First-principles data

ordered Mg₀.₂₅Zn₀.₇₅Se in I4̄2m was studied in DFT (r2SCAN), where its energy above hull (E_hull) equals 11 meV/atom, its cohesive energy (E_coh) equals 3.02 eV/atom and its theoretical density equals 4.72 g/cc.
A (0 1 0)-oriented surface of CoGeS in P2₁/c (GeS-terminated, with Co beneath) was studied in DFT (r2SCAN), where its azimuthally averaged tensile surface stress equals -0.5 N/m.
Within r2SCAN+rVV10 with HSE06 band edges, Te on Si's site in Al2SiTe in I-42d (remark: further charges may be stable) is found to have an ε(2+/+) − E_v of 1.44 eV, an E_c − ε(2+/+) of 0.14 eV, an ε(+/0) − E_v of 1.55 eV and an E_c − ε(+/0) of 0.03 eV.
The (V_O–Li_Mg) defect complex in MgO was studied in DFT (r2SCAN), where its binding energy E_b for Li_Mg⁻ + V_O²⁺ ⇌ (Li_Mg–V_O)⁺ (positive = bound) equals 1.41 eV, its binding energy E_b for Li_Mg⁻ + V_O⁺ ⇌ (Li_Mg–V_O)⁰ (positive = bound) equals 0.73 eV and its binding energy E_b for Li_Mg⁻ + V_O⁰ ⇌ (Li_Mg–V_O)⁻ (positive = bound) equals 0.04 eV.
A (1 1 0)-oriented surface of Co₃SnB in Pm3̄m (terminated by a half-occupied layer of Co, with CoSnB beneath) was studied in DFT (r2SCAN), where its azimuthally averaged tensile surface stress equals 2.0 N/m.
Within DFT (r2SCAN), a (011̄2)-oriented surface of Mg₄PdPt₂Ag in R3̄m (PdAg-terminated, with 2 Mg beneath) is found to have a work function Φ of 4.1 eV.
Within hybrid DFT (HSE06), the (Cl_Se–Cl_Se) defect complex in ZnSe (remark: the host may rearrange around Cl_Se–Cl_Se(0)) is found to have a binding energy E_b for Cl_Se⁺ + Cl_Se⁺ + 2 e⁻ ⇌ (Cl_Se–Cl_Se)⁰ (positive = bound) of 0.38 eV.
Within r2SCAN with HSE06 band edges, a Hᵢ center in BaLa₂PtO₅ in P4/mbm is found to have an ε(+/-) − E_v of 2.49 eV and an E_c − ε(+/-) of 1.18 eV.
N on S's site in Pd3P2S8 in P-3m1 (site 6i at 0.18 0.82 0.19) was studied in r2SCAN+rVV10 with HSE06 band edges, where its photoluminescence linewidth at room temperature for recombination of a conduction-band electron with the defect in charge state 0 equals 0.33 eV.
Within hybrid DFT (HSE06), a Hᵢ center in delafossite AgRhO₂ (remark: further charges may be stable) is found to have an ε(+/-) − E_v of 1.51 eV and an E_c − ε(+/-) of 0.60 eV.
As on Si's site in MgCdSi2P4 in I-4 (site 2d at 0 0.5 0.75) was studied in r2SCAN with HSE06 band edges, where its ε(+/0) − E_v equals 1.61 eV, its E_c − ε(+/0) equals 0.50 eV, its ε(0/-) − E_v equals 1.99 eV and its E_c − ε(0/-) equals 0.12 eV.
Within r2SCAN+rVV10 with HSE06 band edges, Zn on Mg's site in MgZnSe2 in Pmn21 (in the growth that favours it most) is found to have an E_f(q = 0, E_F = E_VBM) of -0.02 eV.